Compound	Space group	System	Method	Remark	Result
wurtzite gallium nitride	-	iridium dopant on a gallium site, net charge +2 e	r2SCAN + T-matrix	not checked against measurements; the defect's scattering is probably a little low; a weak resonance can come from the cell's size	resonant frequency of phonon–defect scattering 2.5 THz
Hf(OiPr)4 adsorbed on hydroxylated monoclinic HfO2(-111), with 2.3 terminal OH and 2.3 bridging OH per nm²	-	molecular adsorption, coverage 0.57 nm⁻²	ωB97M-V//r2SCAN+rVV10	not checked against measurements; counts from the monomer, though the vapour can be largely dimers	binding energy to the surface (negative if bound) -4.49 eV
bare W(110)	-	(tert-butylimido)tris(dimethylamido)tantalum adsorbed, 1.13 nm² cell	RPBE//r2SCAN+rVV10	not checked against measurements	adsorption energy for molecular (undissociated) adsorption, negative if favourable -0.32 eV
gaseous Ru(CH3CH)Cp(CO)2	-	-	ωB97X-D3(BJ)	-	magnitude of the dipole moment 2.87 D
amorphous InGaZnO_x (In/Ga/Zn molar ratio 2/1/2)	-	O atom (neighbours Ga at 1.83 Å (which has 4 O), Zn at 1.93 Å (3 O), In at 2.16 Å (6 O); 3.09 Å from the defect) at an O vacancy holding one H (charge -1; as H on metal; the missing O was bonded to 2 In, 1 Ga and 1 Zn; nearest metals Zn at 1.9 Å, In at 2.0 Å, In at 2.5 Å, Ga at 2.6 Å and Zn at 3.2 Å)	r²SCAN	such values missed their lab check; a learned potential made the glass; metals trap two of the electrons, and in HSE06 such forms are almost never as stable as charge +1	electric quadrupole coupling constant C_Q of the O-17 nucleus 3.75 MHz; EFG asymmetry parameter η 0.65
grain boundary diffusion of Ni along the Σ5 (210)[001] symmetric tilt grain boundary in fcc Ag	-	-	RPBE	the same calculation in r2SCAN missed its lab check; may depend on the cell's width	[001] diffusion activation energy, migration plus any defect formation 0.77 eV; [12̄0] diffusion activation energy, migration plus any defect formation 0.83 eV; activation energy in the easiest direction minus the bulk value -0.69 eV; Qgb − Qv + E_seg (minimum over directions, E_seg < 0 for segregation) -0.95 eV
Cu_Co substitutional defect at the coincidence-site interface of B20-type CoSi(001) and Ti-terminated TiN(111)	-	interfacial solute density of one atom per 1.15 nm², 6:15 surface cells in coincidence at 0°, TiN side strained by 1.5% and -2.4%	RPBE	the same calculation in r2SCAN missed its lab check; an idealized interface, with no sites tried inside the TiN; the interface was relaxed in a higher electronic state; the conductor would break within itself first	ΔW_sep per solute atom (Rice-Wang), solute on the CoSi fracture surface, negative for embrittlement -0.34 eV
zinc-blende GaP	F-43m	La on Ga's site, neutral	r²SCAN	-	d(La–P) for the 4 closest P atoms 2.75 Å
H/Si(111) surface, H-covered everywhere but the reaction site	-	reaction Cl* + H* → HCl(g) (recombinative desorption) at two neighbouring top atoms (Si-Cl and Si-H), 1.15 nm² supercell	HSE06-D3(BJ)//r2SCAN+rVV10	r2SCAN+rVV10 missed its lab check on barriers; the saddle may be that of another motion	forward reaction barrier, Ea,fwd 3.10 eV; activation energy of the reverse reaction starting from the adsorbed products 0.03 eV; effective energy barrier including the desorption step (largest climb from any state to any later state) 3.18 eV
bare Ir(111)	-	intact adsorbed pyrrole, coverage 0.98 per nm²	r2SCAN on r2SCAN+rVV10 geometries	-	electron work function (EWF) with adsorbate 4.01 eV
pair of bare W(110) and, as its reference, amorphous SiO₂ with 4.1 OH/nm²	-	initial uptake of tetrakis(ethylmethylamido)hafnium after the inhibitor butanal (100 Pa; a layer with a one-molecule gap in each cell wherever it stays), precursor supplied at 10 Pa	transition-state theory on rev-vdW-DF2//r2SCAN+rVV10 (no better than guessing on published processes)	this method missed its lab check on sticking probabilities; first steps on ideal surfaces, not a film's selectivity; one patch of a glass that a learned potential made; the slab has a lower form; this approach missed its lab check on selectivity; uptake on SiO2 may be too high; uptake on W(110) may be too high	log10 of the relative uptake rate on W(110) versus SiO₂ at 150 °C -8.7; log10 of the relative uptake rate on W(110) versus SiO₂ at 250 °C -9.2; log10 of the relative uptake rate on W(110) versus SiO₂ at 350 °C -9.5
clean C54-TiSi₂(001) surface	-	tricarbonyl(trimethylenemethane)ruthenium adsorbed on a full inhibitor layer of bis(dimethylamino)dimethylsilane (bound by SiMe2(NMe2)2 → SiC4H12N* + C2H6N*; 1.3 per nm²), less one molecule per cell,, surface cell area 1.57 nm²	optB88-vdW//r2SCAN+rVV10	not checked against measurements; the slab has a lower form	adsorption energy for molecular (undissociated) adsorption, negative if favourable -1.99 eV
CH₃C(C)C(CH₃)CHO* + O* -> CH₃C(C)C(CH₃)CO* + OH* on Ru (101̄5)	-	-	harmonic transition-state theory on optB88-vdW//rev-vdW-DF2	the same calculation in rev-vdW-DF2 missed its lab check on barriers	log10 of the forward rate constant in s⁻¹ at 200 °C, per site at unit coverages -5.9; log10 of the forward rate constant in s⁻¹ at 300 °C, per site at unit coverages -2.5; log10 of the forward rate constant in s⁻¹ at 400 °C, per site at unit coverages -0.1; base-10 logarithm of the per-site reverse rate constant in s⁻¹ at 300 °C and unit coverages -3.1
amorphous SiO2 with 4.1 OH per nm²	-	(cyclopentadienyl)tris(dimethylamido)hafnium adsorbed on a full inhibitor layer of methanesulfonic acid (bound by MeSO3H + OH* → CH3SO3* + H2O; 3.4 per nm²), less one molecule per cell,, 1.45 nm² cell	ωB97M-V//r2SCAN+rVV10	not checked against measurements; one patch of a glass that a learned potential made; the slab has a lower form	adsorption energy for molecular (undissociated) adsorption, negative if favourable -0.81 eV
H interstitial in amorphous Ga-Zn-O (Ga:Zn = 2:1)	-	N = 168 atoms, sample 3, EF − E_CBM = 0, with respect to ½H₂	HSE06	a learned potential made the glass; not checked against measurements	formation energy at the most stable site in charge state +1 -0.50 eV; most-stable-site formation energy (charge -1, only hydridic H counted at -1) 0.29 eV
rutile cell of 8 TiO₂ formula units with 2 Ti replaced with La and 1 O atom removed	-	lowest-energy configuration found, (110) film under 0% biaxial strain, space group P1, ideal rutile axes with a ≤ b	PBEsol	the same calculation in PBEsol on the r2SCAN+rVV10 structure missed its lab check; the rutile cell is partly reconstructed; for one orientation of the dopants	clamped-ion permittivity ε∞,a 4.95; relative permittivity at optical frequencies for E ∥ b 5.03; clamped-ion dielectric constant in the c direction 5.47